At the r2SCAN+rVV10 level, Mg2PbSnTe4 (space group Pmm2) shows an E_form of -0.66 eV atom⁻¹.

At the DFT-LDA level, Rb2CaI3Cl (space group Immm) (remark: without LO-TO splitting) shows a highest-frequency Γ mode without LO–TO splitting of 325 cm-1.

According to PBEsol+DMFT, MAX-phase Ti2AlN has a highest long-lived on-site d-electron moment in the paramagnetic (PM) phase of 0.090 μB, a highest instantaneous on-site magnetic moment of the d electrons of 1.553 μB and a m*/m_band of 1.167.

At the DFT (PBEsol) level, Cu2Ga2TeSe3 (space group C2) shows a transverse sound velocity vt of the polycrystalline aggregate of 2.257 km s⁻¹ and an elastic Debye temperature θD of 265.1 K.

At the r2SCAN meta-GGA level, B8 BaO (-2% biaxial strain in the (10-10) plane) shows a volume per atom of 20.1 A^3/atom.

According to r2SCANh, HfO2 (space group C2/m) (on the lattice of TiO2) has a calculated E_gap of 6.15 eV. Experimentally, unstrained HfO2 (phase not stated) has a band gap of 5.65 eV (300 K).

At the CAM-B3LYP level, ordered HfS1.5Se0.5 (space group Pm) (-2.25% biaxial strain in the (100) plane, other dimensions held) shows a calculated E_gap of 3.78 eV.

At the HSE06 hybrid DFT level, Y2IrAgC (space group P4/mmm) shows a C33 of 451.5 GPa, a C44 of 43.14 GPa, a Poisson's ratio νH in the Hill approximation of 0.273, a polycrystalline longitudinal sound velocity of 4.991 km s⁻¹, a transverse sound velocity vt of the polycrystalline aggregate of 2.788 km s⁻¹ and an elastic Debye temperature θD of 344.4 K.

According to PET-OMAD-S (machine-learned potential), In2AlSb3 (space group P3m1) has a volume per atom of 32.7 A^3/atom.

At the PET-OMat-S (machine-learned potential) level, In5P2AsNSb (space group Cm) shows a polycrystalline longitudinal sound velocity of 4.076 km s⁻¹, a transverse sound velocity vt of the polycrystalline aggregate of 2.188 km s⁻¹ and an elastic Debye temperature θD of 245.0 K.

At the N12 level, TiGeTe4 (space group P21212) shows a DOS near EF (about ±0.4 eV) of 0.554 states/eV per atom.

According to PET-OMAD-S (machine-learned potential), MgZnIn4O8 (space group F-43m) has a lowest Γ-point phonon frequency excluding acoustic modes (imaginary reported as negative) of 76.18 cm-1, an average κL at 300 K of 15.90 W/m-K and an isotopically pure lattice thermal conductivity κ_pure at 300 K, averaged over x, y and z of 16.04 W/m-K.

According to HSE06 hybrid DFT, Mg5ZnO6 (space group P4/mmm) (+3% biaxial strain in the (001) plane, other dimensions held) has a calculated minimum direct band gap of 5.050 eV.

At the DFT (PBEsol) level, CdZn3S4 (space group P-4m2) shows a volume per atom of 20.5 A^3/atom.

At the PBEsol+D3(BJ) level, CNH6F (space group R3m) (+1% biaxial strain in the (0001) plane) shows a volume per atom of 8.1 A^3/atom.

At the r2SCAN meta-GGA level, LiLuS2 (space group P-3m1) shows an electron effective mass of 0.56 mₑ.

At the r2SCAN meta-GGA level, Sc2AlSi2 (space group Immm) shows a volume per atom of 17.5 A^3/atom.

According to HISS+SOC, Al4TeSe2S (space group Pm) has a calculated E_gap of 1.99 eV.

At the MACE-MPA-0 (machine-learned potential) level, Mn2Fe4AlSn5 (space group Immm) shows an incompressibility of 92 GPa.

According to HSE06 hybrid DFT, V3In (space group Cmmm) has an E_form of 0.13 eV atom⁻¹.

According to rSCAN, HfAu (space group P4/nmm) has a DOS near EF (about ±0.2 eV) of 0.462 states/eV per atom.

At the PET-OMat-S (machine-learned potential) level, In2AlAs2N (space group Imm2) shows an E_form of -0.16 eV atom⁻¹.

At the DFT (PBEsol) level, Ca3In2O6 (space group I4/mmm) shows a harmonic mean of the directional hole effective masses of 0.921 mₑ.

According to r2SCAN meta-GGA, Au2ZnGeSe4 (space group I-4) has a mass per unit volume of 7.187 g/cm^3, an avg. NN distance rNN of 2.464 angstrom, an a-axis length of 5.901 angstrom, a lattice constant c of 11.25 angstrom and an average distance from Au to its 4 nearest neighbors of 2.602 angstrom.